Calculated properties

compound  case  method  remark  oxygen 1s ionisation energy referred to the adsorbate-free surface's vacuum level after calibration against a single measured line [eV]  O 1s core-level shift with respect to the substrate line [eV]  initial-state component of the O 1s binding energy shift with respect to the substrate line [eV]  core-hole screening contribution to the O 1s BE shift relative to the substrate signal [eV]
low-cristobalite SiO<sub>2</sub> (101) facet terminated by single silanols at 4.9/nm²  surface O atom (bonded to Si, and to Si of the adsorbate; 0.1 Å above the adsorbate-free surface's top heavy atom) beside the adsorbed product of the step O-SiH2(NEt2)* → O-SiH2(NHEt)* + CH2=CH2 (earlier: SiH2(NEt2)2 binds at O-H and loses NEt2 as HNEt2), adsorption density 0.61 nm⁻²  r2SCAN ΔSCF on r2SCAN+rVV10 geometries  its lab check passed, but had no case like this; the product may have lower forms  538.00  0.03  -0.04  0.07